Simulation summary

amorphous InGaZnO_x (In/Ga/Zn molar ratio 5/1/6), In atom (neighbours O at 2.06, 2.07, 2.13, 2.24 and 2.26 Å; nearest metal Zn at 3.00 Å; 4.82 Å from the defect) at an O vacancy (charge +1; the missing O was bonded to 2 In and 2 Zn; nearest metals In at 2.0 Å, Zn at 2.0 Å, In at 2.5 Å, Zn at 2.7 Å and Zn at 3.1 Å)
functional: r2SCAN
remark: a learned potential made the glass; it may ionize in a larger cell; this form is never the stable one in HSE06
atomic s spin population ρ_s in the PAW sphere: 0.006 electrons
p-projected spin density integrated over the atomic PAW sphere: 0.002 electrons
d component of the site-projected spin magnetisation (PAW sphere): 0.000 electrons

amorphous InGaZnO4 (cooled at 3 K/ps), Zn atom (neighbours O at 1.93, 1.93, 2.04 and 2.05 Å; H at 1.74 Å; nearest metal In at 2.90 Å; 1.74 Å from the defect) at interstitial H (charge 0; as H on metal; nearest metals Zn at 1.7 Å, In at 2.4 Å, Ga at 2.5 Å, Ga at 2.6 Å and In at 3.0 Å)
functional: r2SCAN
remark: a learned potential made the glass; this form is never the stable one in HSE06
atomic s spin population ρ_s in the PAW sphere: -0.014 electrons
p-projected spin density integrated over the atomic PAW sphere: 0.001 electrons
d component of the site-projected spin magnetisation (PAW sphere): 0.077 electrons

amorphous InGaZnO_x (In/Ga/Zn molar ratio 1/2/1), Zn atom (neighbours O at 1.89, 1.99 and 2.01 Å; nearest metal Ga at 2.91 Å; 1.77 Å from the defect) at an O vacancy (charge +1; the missing O was bonded to 2 Ga and 1 Zn; nearest metals Zn at 1.8 Å, Ga at 1.9 Å, Ga at 2.3 Å, Ga at 2.9 Å and Ga at 3.6 Å)
functional: HSE06 on r²SCAN geometries
remark: a learned potential made the glass; this form is never the stable one in HSE06
atomic s spin population ρ_s in the PAW sphere: 0.029 electrons
p-projected spin density integrated over the atomic PAW sphere: 0.040 electrons
d component of the site-projected spin magnetisation (PAW sphere): 0.012 electrons

gallium zinc oxide (amorphous, 1 Ga per 1 Zn), H atom (neighbours Ga at 1.61 Å (which has 3 O), Zn at 1.68 Å (3 O); nearest O at 2.57 and 2.73 Å) at an O vacancy holding one H (charge 0; as H on metal; the missing O was bonded to 2 Ga and 1 Zn; nearest metals Ga at 1.6 Å, Ga at 2.0 Å, Zn at 2.2 Å, Ga at 3.3 Å and Ga at 3.5 Å)
functional: r2SCAN
remark: a learned potential made the glass; it may ionize in a larger cell; this form is never the stable one in HSE06
atomic s spin population ρ_s in the PAW sphere: 0.020 electrons